Simulation summary

breakup of the free negative ion SnCl2Br⁻ into SnClBr⁻ and Cl fragments | ωB97M-V//ωB97X-D3(BJ) (remark: not checked against measurements) | dissociation energy at 0 K 4.30 eV
the gas-phase dissociation tBuCOOH⁺ → (CH3)2CC(O)OH + CH3⁺, parent molecule: pivalic acid | ωB97M-V//ωB97X-D3(BJ) (remark: not checked against measurements) | dissociation energy at 0 K 3.20 eV